Crystal; Space group; Case; Method; Result
tetradymite-type Bi2Se2Te; -; -; BEEF-vdW; "hole mass (harmonic mean over directions) 0.901 m_e; median energy of the optical transitions 2.298 eV"
ordered Sc0.6Ga0.4N; #119; -1.2% equibiaxial strain in (001); SCAN+rVV10; hole mass (harmonic mean over directions) 0.993 m_e